ordered Mg₀.₄Cd₀.₆Se₀.₂S₀.₈ [Cm]; SCAN+rVV10 (remark: doubtful: it includes the strain energy of another functional's geometry); ΔE_mix vs. Cm Mg₂Cd₃Se₅ and Cm Mg₂Cd₃S₅ 10.94 meV/atom